Computed values

r2SCAN predicts that Pd2ZnSi2 in C2/m has an average partial charge on palladium by Bader partitioning of -0.69 e, an average partial charge on zinc by Bader partitioning of 0.50 e and an average partial charge on silicon by Bader partitioning of 0.44 e. r2SCAN+rVV10 predicts that RbPbIrCl6 in P-31c has an average partial charge on rubidium by Bader partitioning of 0.88 e, an average partial charge on lead by Bader partitioning of 1.33 e, an average partial charge on iridium by Bader partitioning of 1.07 e and an average partial charge on chlorine by Bader partitioning of -0.55 e. r2SCAN+U+rVV10 gives VHCl4 in C2/c an average partial charge on vanadium by Bader partitioning of 1.77 e, an average partial charge on hydrogen by Bader partitioning of 0.43 e and an average partial charge on chlorine by Bader partitioning of -0.55 e. r2SCAN+U+rVV10 gives KCaCo2Cl8 in P-1 an average partial charge on potassium by Bader partitioning of 0.90 e, an average partial charge on calcium by Bader partitioning of 1.61 e, an average partial charge on cobalt by Bader partitioning of 1.29 e and an average partial charge on chlorine by Bader partitioning of -0.64 e. r2SCAN gives La8Ge5S in I-4 an average partial charge on lanthanum by Bader partitioning of 1.36 e, an average partial charge on germanium by Bader partitioning of -1.87 e and an average partial charge on sulfur by Bader partitioning of -1.49 e. r2SCAN+rVV10 predicts that NaBrCl3 in P1 has an average partial charge on sodium by Bader partitioning of 0.90 e, an average partial charge on bromine by Bader partitioning of 0.16 e and an average partial charge on chlorine by Bader partitioning of -0.35 e. r2SCAN+rVV10 predicts that CaLa5Se6 in C2/m has an average partial charge on calcium by Bader partitioning of 1.45 e, an average partial charge on lanthanum by Bader partitioning of 1.55 e and an average partial charge on selenium by Bader partitioning of -1.53 e. r2SCAN predicts that ScMg2Ag3 in P4/mmm has an average partial charge on scandium by Bader partitioning of 1.55 e, an average partial charge on magnesium by Bader partitioning of 1.54 e and an average partial charge on silver by Bader partitioning of -1.54 e. r2SCAN predicts that TiW4Cr in C2/m has an average partial charge on titanium by Bader partitioning of 1.28 e, an average partial charge on tungsten by Bader partitioning of -0.38 e and an average partial charge on chromium by Bader partitioning of 0.23 e. r2SCAN+rVV10 gives CsNaPbCl6 in P312 an average partial charge on cesium by Bader partitioning of 0.90 e, an average partial charge on sodium by Bader partitioning of 0.88 e, an average partial charge on lead by Bader partitioning of 1.78 e and an average partial charge on chlorine by Bader partitioning of -0.59 e. r2SCAN predicts that Ti2Ta3W2 in C2/m has an average partial charge on titanium by Bader partitioning of 1.07 e, an average partial charge on tantalum by Bader partitioning of -0.09 e and an average partial charge on tungsten by Bader partitioning of -0.93 e. r2SCAN gives LiSr3SbO6 in R-3c an average partial charge on lithium by Bader partitioning of 0.91 e, an average partial charge on strontium by Bader partitioning of 1.60 e, an average partial charge on antimony by Bader partitioning of 2.96 e and an average partial charge on oxygen by Bader partitioning of -1.44 e. r2SCAN predicts that MgNbOsAl in F-43m has an average partial charge on magnesium by Bader partitioning of 1.57 e, an average partial charge on niobium by Bader partitioning of 0.76 e, an average partial charge on osmium by Bader partitioning of -3.70 e and an average partial charge on aluminum by Bader partitioning of 1.37 e. r2SCAN predicts that Sr2AuN in Cmcm has an average partial charge on strontium by Bader partitioning of 1.39 e, an average partial charge on gold by Bader partitioning of -0.86 e and an average partial charge on nitrogen by Bader partitioning of -1.92 e. r2SCAN gives FeNi7Pd2 in P2/m an average partial charge on iron by Bader partitioning of 0.51 e, an average partial charge on nickel by Bader partitioning of 0.01 e and an average partial charge on palladium by Bader partitioning of -0.29 e. r2SCAN gives Fe2WAl in Fm-3m an average partial charge on iron by Bader partitioning of -0.84 e, an average partial charge on tungsten by Bader partitioning of -0.04 e and an average partial charge on aluminum by Bader partitioning of 1.72 e. r2SCAN predicts that FrLiZnS2 in I-4m2 has an average partial charge on francium by Bader partitioning of 0.82 e, an average partial charge on lithium by Bader partitioning of 0.87 e, an average partial charge on zinc by Bader partitioning of 0.88 e and an average partial charge on sulfur by Bader partitioning of -1.29 e. r2SCAN+rVV10 predicts that C6H18Cl2N2O4 in P1 has an average partial charge on carbon by Bader partitioning of 0.47 e, an average partial charge on hydrogen by Bader partitioning of 0.33 e, an average partial charge on oxygen by Bader partitioning of -1.22 e, an average partial charge on nitrogen by Bader partitioning of -1.14 e and an average partial charge on chlorine by Bader partitioning of -0.75 e. r2SCAN gives FeNi14Ir in Amm2 an average partial charge on iron by Bader partitioning of 0.59 e, an average partial charge on nickel by Bader partitioning of 0.01 e and an average partial charge on iridium by Bader partitioning of -0.69 e. r2SCAN+U+rVV10 gives Cs2LiNiCl6 in P-3m1 an average partial charge on cesium by Bader partitioning of 0.87 e, an average partial charge on lithium by Bader partitioning of 0.90 e, an average partial charge on nickel by Bader partitioning of 1.16 e and an average partial charge on chlorine by Bader partitioning of -0.64 e. r2SCAN+U predicts that V3O2(BO3) in P21212 has an average partial charge on vanadium by Bader partitioning of 1.67 e, an average partial charge on boron by Bader partitioning of 2.41 e and an average partial charge on oxygen by Bader partitioning of -1.48 e. r2SCAN predicts that FeAuZn6 in P4/mmm has an average partial charge on iron by Bader partitioning of 0.12 e, an average partial charge on gold by Bader partitioning of -0.88 e and an average partial charge on zinc by Bader partitioning of 0.13 e. r2SCAN+rVV10 predicts that CuNb2Se4 in P3m1 has an average partial charge on copper by Bader partitioning of 0.42 e, an average partial charge on niobium by Bader partitioning of 1.43 e and an average partial charge on selenium by Bader partitioning of -0.82 e. r2SCAN predicts that K3Cu3Th2S7 in Cmcm has an average partial charge on potassium by Bader partitioning of 0.83 e, an average partial charge on copper by Bader partitioning of 0.44 e, an average partial charge on thorium by Bader partitioning of 2.31 e and an average partial charge on sulfur by Bader partitioning of -1.20 e. r2SCAN gives CeScS3 in Cmcm an average partial charge on cerium by Bader partitioning of 1.90 e, an average partial charge on scandium by Bader partitioning of 1.87 e and an average partial charge on sulfur by Bader partitioning of -1.26 e. r2SCAN gives ScFeNiP2 in I-4m2 an average partial charge on scandium by Bader partitioning of 1.61 e, an average partial charge on iron by Bader partitioning of 0.16 e, an average partial charge on nickel by Bader partitioning of -0.09 e and an average partial charge on phosphorus by Bader partitioning of -0.84 e. r2SCAN gives LaGa2Sn in P4/mmm an average partial charge on lanthanum by Bader partitioning of 1.27 e, an average partial charge on gallium by Bader partitioning of -0.40 e and an average partial charge on tin by Bader partitioning of -0.48 e. r2SCAN+U gives CsNiNbO2F4 in C2 an average partial charge on cesium by Bader partitioning of 0.94 e, an average partial charge on nickel by Bader partitioning of 1.50 e, an average partial charge on niobium by Bader partitioning of 2.93 e, an average partial charge on oxygen by Bader partitioning of -1.14 e and an average partial charge on fluorine by Bader partitioning of -0.77 e. r2SCAN+rVV10 gives FrSnSe2S in P-1 an average partial charge on francium by Bader partitioning of 0.82 e, an average partial charge on tin by Bader partitioning of 1.45 e, an average partial charge on selenium by Bader partitioning of -0.65 e and an average partial charge on sulfur by Bader partitioning of -0.98 e. r2SCAN+rVV10 predicts that Y6VBi2 in P-62m has an average partial charge on yttrium by Bader partitioning of 1.18 e, an average partial charge on vanadium by Bader partitioning of -2.89 e and an average partial charge on bismuth by Bader partitioning of -2.09 e. r2SCAN+rVV10 predicts that SnGeTe2 in Pm has an average partial charge on tin by Bader partitioning of 0.67 e, an average partial charge on germanium by Bader partitioning of 0.41 e and an average partial charge on tellurium by Bader partitioning of -0.54 e. r2SCAN predicts that NbV2Ru in P4/mmm has an average partial charge on niobium by Bader partitioning of 0.15 e, an average partial charge on vanadium by Bader partitioning of 0.68 e and an average partial charge on ruthenium by Bader partitioning of -1.52 e.